Calculated properties

compound & space group & theory & states at the Fermi level [per eV per atom] \\
\hline
intermetallic Hf4RuRh3 & I4/mmm, No. 139 & r2SCAN meta-GGA & 0.70 \\
intermetallic Zr5Mn4Ir & P4/mmm, No. 123 & r2SCAN meta-GGA & 0.83 \\
potassium vanadium phosphide K6VP4 & P63mc, No. 186 & r2SCAN+rVV10 & 0.88 \\
intermetallic MnCo2Zn2 & R-3m, No. 166 & r2SCAN meta-GGA & 0.48 \\
intermetallic MgZr4Rh & P4/mmm, No. 123 & r2SCAN meta-GGA & 0.70 \\
rubidium lithium gallium fluoride Rb3Li2GaF9 & P-3m1, No. 164 & r2SCAN meta-GGA & 0.23 \\
Ca2PtCu3Sn4 & P-4m2 & r2SCAN meta-GGA & 0.42 \\
Sc6Cu2Ag & Immm & r2SCAN meta-GGA & 1.00 \\
strontium germanide SrGe2 & P63mc, No. 186 & r2SCAN meta-GGA & 0.080 \\
intermetallic Pr4Ni7In8 & Cmmm, No. 65 & r2SCAN meta-GGA & 0.51 \\
intermetallic HfTa4Mn5 & P4/mmm, No. 123 & r2SCAN meta-GGA & 0.40 \\
Y3RhZn & Fmmm & r2SCAN meta-GGA & 0.51 \\
ZrPoS & P3m1 & r2SCAN+rVV10 & 0.26 \\
intermetallic LaNi4Cu8 & I4/mmm, No. 139 & r2SCAN meta-GGA & 0.50 \\
nickel aluminum antimonide Ni15AlSb4 & P4/mmm, No. 123 & r2SCAN meta-GGA & 0.65 \\
intermetallic CuAl & P4/mmm, No. 123 & r2SCAN meta-GGA & 0.27 \\
BaPdCuSb2 & P4/nmm & r2SCAN meta-GGA & 0.38 \\
iron nickel silicide FeNi12Si3 & P4/mmm, No. 123 & r2SCAN meta-GGA & 0.51 \\
Fe3Ni2Pd2 & Cmmm & r2SCAN meta-GGA & 0.61 \\
Heusler CuAuZn2 & Fm-3m, No. 225 & r2SCAN meta-GGA & 0.23 \\
intermetallic MgAg2In & Fm-3m, No. 225 & r2SCAN meta-GGA & 0.20 \\
lead iron protactinium oxide PbFe2PaO8 & I-4m2, No. 119 & r2SCAN+U & 0.37 \\
intermetallic ScZr & C2/m, No. 12 & r2SCAN meta-GGA & 1.20 \\
strontium platinum zinc germanide Sr2Pt3ZnGe4 & P-4m2, No. 115 & r2SCAN meta-GGA & 0.39 \\
La6RuZn2 & Amm2 & r2SCAN meta-GGA & 1.02 \\
ordered Y4Sn2.5Ge0.5 & I-4, No. 82 & r2SCAN meta-GGA & 0.098 \\
zirconium iridium silicide ZrIrSi2 & Cmcm, No. 63 & r2SCAN meta-GGA & 0.56 \\
europium nickel germanide EuNi2Ge2 & I4/mmm, No. 139 & r2SCAN meta-GGA & 0.86 \\
Ba4Pt3Cu & Pmm2 & r2SCAN meta-GGA & 0.32 \\
IrPdZn6 & Pmm2 & r2SCAN meta-GGA & 0.29 \\
intermetallic Sr2ScRh4Sn3 & P-4m2, No. 115 & r2SCAN meta-GGA & 0.46 \\
intermetallic TaNiIrZn & F-43m, No. 216 & r2SCAN meta-GGA & 0.073 \\